tetragonal HgCuAgGeTe$_{4}$ (I-4), +1.6% strain along the [110] axis, no transverse cell relaxation by PBEsol+D3 → calculated band gap 0.00 eV